{"formula": "triclinic CdHgO3Zn", "sg": "P1, no. 1", "xc": "HSE06 hybrid DFT", "remark": "doubtful: it includes the strain energy of another functional's geometry", "mixing energy relative to ZnCd2O3 and ZnHg2O3 in the Cc structure [meV per atom]": -2.066}
{"formula": "Zn2Cd3HgO6", "sg": "P1", "xc": "HSE06 hybrid DFT", "remark": "doubtful: it includes the strain energy of another functional's geometry", "mixing energy relative to ZnCd2O3 and ZnHg2O3 in the Cc structure [meV per atom]": -1.132}
{"formula": "Zn2CdHg3O6", "sg": "P1", "xc": "HSE06 hybrid DFT", "remark": "doubtful: it includes the strain energy of another functional's geometry", "mixing energy relative to ZnCd2O3 and ZnHg2O3 in the Cc structure [meV per atom]": -0.014}